First-principles data

crystal & symmetry & case & method & remark & result \\
\hline
pristine (-111) facet of m-ZrO$_2$ & - & Hf atom (in C9H24HfN3; bonded to 3 N, and to 3 O of the surface) of the adsorbed product of the step Hf(NEtMe)4 → Hf(NEtMe)3* + NEtMe*, adsorbed at a surface density of 0.75 × 10¹⁴ per cm² & r2SCAN ΔSCF on r2SCAN+rVV10 geometries & its lab check passed, but had no case like this; its calibration, in a metal, may not carry over; the product may have lower forms; less sure for a transition metal in a compound & binding energy E$_b$ of the hafnium 4f7/2 level with respect to the vacuum level of the surface without adsorbates (calibrated to one measured line) 21.17 eV \\
TaF$_4$ adsorbed on the Al-terminated Al$_3$Ta(110) surface & - & - & detailed balance with unit sticking on optB88-vdW//rev-vdW-DF2 & the same calculation in rev-vdW-DF2 missed its lab check on binding energies & lg(k$_{des}$/s⁻¹) at T = 200 °C -14.8; lg(k$_{des}$/s⁻¹) at T = 300 °C -9.1; lg(k$_{des}$/s⁻¹) at T = 400 °C -5.1 \\
NH$_3$-assisted hydrolysis of the Si–N bond in the silicon nitride cluster model Si(NHSiH$_3$)$_2$(OH)-NHSiH$_3$ in aqueous solution & - & 3 additional explicit water molecules, 1 M etchant, associative mechanism & r2SCAN-D4/SMD//B3LYP-D4 & this method missed its lab check; in ωB97M-V/SMD it lies below a neighboring minimum, so is no barrier from that side & Gibbs free energy of the fourth transition state (Si-N bond cleavage) relative to the separated reactants at 25 °C 30.7 kJ mol⁻¹ \\
D022 Ni$_3$Ta & - & - & TASK & not checked against measurements & ρλ along the a axis at constant λ 12.7 ×10⁻¹⁶ Ω m²; ρ₀λ product along c (constant mean free path approximation) 14.9 ×10⁻¹⁶ Ω m²; product of bulk resistivity and electron mean free path, averaged over current directions, with constant mean free path 13.4 ×10⁻¹⁶ Ω m² \\
amorphous In-Ga-Zn oxide (In:Ga:Zn = 1:2:1) & - & O atom (bonded to 1 In, 1 Ga and 1 Zn; 2.95 Å from the defect) at an O vacancy holding one H (charge +1; as H on metal; the missing O was bonded to 1 In, 2 Ga and 1 Zn; nearest metals Ga at 1.8 Å, Ga at 2.1 Å, In at 2.2 Å, Zn at 2.4 Å and Zn at 3.6 Å) & r2SCAN meta-GGA & not checked against measurements; a learned potential made the glass; without the cell's charged background, about 0.2 eV higher per unit of positive charge; with the core hole its sign may differ & O 1s binding energy shift in the initial-state approximation, relative to the O mean in the pristine film -0.07 eV; O 1s BE shift (initial state only, same atom, defective minus pristine) 0.15 eV \\
alpha-quartz silica & P3$_2$21 & O interstitial next to a H interstitial, q = +1, point group C1 & PBEsol at r2SCAN's lattice & - & H...O separation between the hydrogen of the defect and the closest acceptor it points towards 1.58 Å; oxygen–hydrogen bond distance in the defect center 1.022 Å \\
reaction W(cyclo[CCHCHCHCHCH])* → W* + cyclo[CCHCHCHCHCH]* on Si-terminated tetragonal WSi2(112) & - & - & RPBE//rev-vdW-DF2 & this method puts whole depositions too far uphill & energy change of the surface reaction, each species adsorbed on its own 1.16 eV \\
the gas-phase reaction W(CH3)6 → W(CH2)(CH3)4 + CH4 & - & - & r2SCAN-D4//PBE0-D3(BJ) & not checked against measurements; a species has a lower, rearranged form & ΔH$_r$(T = 298 K) -4.5 kJ mol⁻¹ \\
3C-silicon carbide & F-43m & Cr at the Si position, minimum-energy configuration at every charge state & HSE06 hybrid DFT & a charge isn't stable at this strain; not checked against measurements & defect level (+1/0) above E$_v$ with +2% biaxial strain in the (001) plane, in the energetically preferred orientation -0.060 eV \\
the reaction Mo(EtCp)2* → Mo(cyclo[C(CHCH3)CHCHCHCH])(EtCp)* + H* on Mo(110) & - & - & optB88-vdW//rev-vdW-DF2 & the same calculation in rev-vdW-DF2 missed its lab check & activation energy from the adsorbed reactant 0.59 eV \\
amorphous InGaZnO4 & - & O atom (bonded to 2 In and 1 Zn; to 3 In and 1 Zn without the defect; 3.46 Å from the defect) at an O vacancy (charge +2; the missing O was bonded to 1 In and 3 Zn; nearest metals Zn at 2.0 Å, In at 2.2 Å, Zn at 2.4 Å, Zn at 2.7 Å and Zn at 3.3 Å) & LAK on r2SCAN geometries & such values missed their lab check; a learned potential made the glass; includes a lasting rearrangement of the glass & oxygen-17 quadrupolar coupling C_Q 3.77 MHz \\
surface reaction CH$_2$CCH$_2$_ads → CH$_2$CCH_ads + H_ads on single-crystal Cu(111) & - & - & RPBE//rev-vdW-DF2 & the reactant is unbound in this method, so this means little & activation energy from the adsorbed reactant 1.17 eV \\